First-principles data

formula & space group & case & functional & remark & result \\
\hline
Sr2PtIrO6 & C2/m & (100) surface, ending in Sr over O & r2SCAN meta-GGA & The ionisation energy lies outside the usual range, so it may be wrong & shift of the outer Sr atoms toward the vacuum, relative to the slab midplane -0.49 angstrom \\
MgZrN$_2$ & I4$_1$/amd, No. 141 & (101) surface plane, outermost layer MgN, subsurface ZrN & r2SCAN meta-GGA & - & shift of the outer N atoms toward the vacuum, relative to the slab midplane -0.10 angstrom; shift of the outer Mg atoms toward the vacuum, relative to the slab midplane -0.19 angstrom \\
CoNi8 & I4/mmm & (100) surface, ending in 3 Ni over CoNi2 & r2SCAN meta-GGA & - & shift of the outer Ni atoms toward the vacuum, relative to the slab midplane -0.08 angstrom \\
Hf2(CN2)N2 & P-3m1 & (01-11) surface, ending in N over N and Hf2C & r2SCAN meta-GGA & - & shift of the outer N atoms toward the vacuum, relative to the slab midplane 0.03 angstrom \\
LaTiGe$_3$ & P6$_3$/mmc, No. 194 & (0001) surface plane, outermost layer a half-occupied layer of Ti, subsurface LaGe$_3$ & r2SCAN meta-GGA & - & shift of the outer Ti atoms toward the vacuum, relative to the slab midplane -0.18 angstrom \\
TaNb2B4 & Immm & (101) surface, ending in B over Nb & r2SCAN meta-GGA & - & shift of the outer B atoms toward the vacuum, relative to the slab midplane -0.15 angstrom \\
orthorhombic SiSe2 & Ibam & (110) surface, ending in Se over Se and 2 Si & r2SCAN+rVV10 & - & shift of the outer Se atoms toward the vacuum, relative to the slab midplane 0.03 angstrom \\
BiOS & I4/mmm & (112) surface, ending in Bi over S & r2SCAN+rVV10 & - & shift of the outer Bi atoms toward the vacuum, relative to the slab midplane -0.40 angstrom \\
gamma-In$_2$Se$_3$ & - & (11$\bar{2}$0) surface plane, outermost layer Se, subsurface Se and In$_6$Se$_6$ & r2SCAN+rVV10 & - & shift of the outer Se atoms toward the vacuum, relative to the slab midplane -0.03 angstrom \\
clinopyroxene CaZnGe$_2$O$_6$ & - & (11$\bar{1}$) surface plane, outermost layer Ge, subsurface O & r2SCAN meta-GGA & - & shift of the outer Ge atoms toward the vacuum, relative to the slab midplane -0.92 angstrom \\
Ba$_2$Sr$_6$Ca$_3$ & R$\bar{3}$m, No. 166 & (0001) surface plane, outermost layer Sr, subsurface Ba & r2SCAN meta-GGA & - & shift of the outer Sr atoms toward the vacuum, relative to the slab midplane -0.06 angstrom \\
LaAuO$_3$ & Pbcm, No. 57 & (110) surface plane, outermost layer 2 O, subsurface La & r2SCAN meta-GGA & - & shift of the outer O atoms toward the vacuum, relative to the slab midplane 0.04 angstrom \\
Cs3NpO4(OH)2·3H2O & C2/c & (111) surface, ending in H (out of OH) over O (out of OH), H (out of OH), CsH, H, O (out of OH) and OH & r2SCAN meta-GGA & - & shift of the outer H atoms toward the vacuum, relative to the slab midplane -0.52 angstrom \\
Al$_5$C$_3$N & P6$_3$mc, No. 186 & (10$\bar{1}$0) surface plane, outermost layer Al$_3$CN, subsurface Al$_4$C$_4$ & r2SCAN meta-GGA & - & shift of the outer C atoms toward the vacuum, relative to the slab midplane 0.10 angstrom; shift of the outer N atoms toward the vacuum, relative to the slab midplane -0.37 angstrom \\
Zr3Cr2Ga6 & Pmmn & (011) surface, ending in half a plane of Cr over Ga & r2SCAN meta-GGA & - & shift of the outer Cr atoms toward the vacuum, relative to the slab midplane -0.21 angstrom \\
hcp Gd & P63/mmc & (10-11) surface, ending in Gd over Gd & r2SCAN meta-GGA & - & shift of the outer Gd atoms toward the vacuum, relative to the slab midplane -0.06 angstrom \\
SrNi$_2$Ge & P6$_3$/mmc, No. 194 & (10$\bar{1}$1) surface plane, outermost layer a half-occupied layer of Ge, subsurface Ni & r2SCAN meta-GGA & - & shift of the outer Ge atoms toward the vacuum, relative to the slab midplane -0.18 angstrom \\
MgHg$_2$Te$_3$ & Cmc2$_1$, No. 36 & (100) surface plane, outermost layer HgTe, subsurface MgTe & r2SCAN+rVV10 & - & shift of the outer Te atoms toward the vacuum, relative to the slab midplane 0.19 angstrom; shift of the outer Hg atoms toward the vacuum, relative to the slab midplane -0.62 angstrom \\
Ba$_2$WO$_5$ & Pnma, No. 62 & (101) surface plane, outermost layer 2 O, subsurface Ba & r2SCAN meta-GGA & - & shift of the outer O atoms toward the vacuum, relative to the slab midplane -0.05 angstrom \\
CuSi$_2$P$_3$ & Imm2, No. 44 & (100) surface plane, outermost layer CuSi$_2$P$_3$, subsurface CuSi$_2$P$_3$ & r2SCAN meta-GGA & - & shift of the outer Cu atoms toward the vacuum, relative to the slab midplane -0.45 angstrom; shift of the outer Si atoms toward the vacuum, relative to the slab midplane -0.56 angstrom \\
Ba$_2$Zr$_6$O$_{13}$ & C2/m, No. 12 & (001) surface plane, outermost layer Zr, subsurface O and O & r2SCAN meta-GGA & - & shift of the outer Zr atoms toward the vacuum, relative to the slab midplane 0.00 angstrom \\
LaPdAl$_4$ & Cmcm, No. 63 & (100) surface plane, outermost layer LaPdAl$_4$, subsurface LaPdAl$_4$ & r2SCAN meta-GGA & - & shift of the outer La atoms toward the vacuum, relative to the slab midplane 0.13 angstrom; shift of the outer Pd atoms toward the vacuum, relative to the slab midplane -0.07 angstrom \\
Rb$_2$VO(P$_2$O$_7$) & P2$_1$2$_1$2$_1$, No. 19 & (011) surface plane, outermost layer O (out of 3 O), subsurface 2 O (out of 3 O) and RbO & r2SCAN+U & - & shift of the outer O atoms toward the vacuum, relative to the slab midplane -1.92 angstrom \\
marokite (CaMn$_2$O$_4$) & - & (010) surface plane, outermost layer 2 O, subsurface 2 Mn & r2SCAN+U & - & shift of the outer O atoms toward the vacuum, relative to the slab midplane -0.15 angstrom \\